Q: What does MACE-MPA-0 (machine-learned potential) give for intermetallic Zr3ScCo8Al4 (space group No. 221)?
A: The mixing energy relative to ZrCo2Al and ScCo2Al in the Pm-3m structure is -21.69 meV atom⁻¹, the isotropic Poisson ratio (VRH) is 0.320, the polycrystalline longitudinal elastic wave velocity v_l is 6.017 km/s, the speed of sound (shear waves, polycrystal) is 3.096 km/s and the Θ_D (elastic) is 430.9 K.